First-principles data

Compound & Symmetry & Case & Method & Maximum first-shell Be–neighbour separation r_max [Å] & ε⊥ (normal to the (010) plane) [%] \\
\hline
BeP2 & P2_1/c & +0.5% (010) biaxial strain & HSE06 & 2.229 & -0.236 \\